Computed values

## neodymium antimonide Nd5Sb3 [P63/mcm, #193]
r2SCAN+rVV10 results
atomic volume: 30.3 Å3/atom

## ClPmSe [P21/m, #11]
r2SCAN+rVV10 results
atomic volume: 28.0 Å3/atom

## ordered Cs1.5K0.5Po [P-4m2, #115]
r2SCAN+rVV10 results
atomic volume: 58.4 Å3/atom

## Ti9NbZn2 intermetallic [P4/mmm, #123]
r²SCAN results
atomic volume: 16.7 Å3/atom

## Sc6Sn5 intermetallic [Ibam, #72]
r²SCAN results
atomic volume: 23.4 Å3/atom

## HIOSr [C2/m, #12]
r²SCAN results
atomic volume: 24.0 Å3/atom

## La4GeN2 [Cmcm]
r²SCAN results
atomic volume: 23.2 Å3/atom

## CCl2Hf2 [P-3m1, #164]
r2SCAN+rVV10 results
atomic volume: 17.7 Å3/atom

## Ni7Al12 intermetallic [P-1, #2]
r²SCAN results
atomic volume: 13.0 Å3/atom

## La2S5Sb [Pbam, #55]
r²SCAN results
atomic volume: 23.0 Å3/atom

## silver molybdenum chloride Ag3MoCl8 [C222, #21]
r2SCAN+U+rVV10 results
atomic volume: 24.1 Å3/atom

## K4AuBrCl2 [P2/m]
r2SCAN+rVV10 results
atomic volume: 32.7 Å3/atom

## Mg3Pd2Ga intermetallic [Fd-3m, #227]
r²SCAN results
atomic volume: 17.3 Å3/atom

## lanthanum platinum oxide La2PtO2 [I4/mmm, #139]
r²SCAN results
atomic volume: 20.1 Å3/atom

## strontium rhodium palladium phosphide SrRhPdP2 [I-4m2, #119]
r²SCAN results
atomic volume: 17.0 Å3/atom

## C14H28N2O12Zn [P-1]
r2SCAN+rVV10 results
atomic volume: 8.4 Å3/atom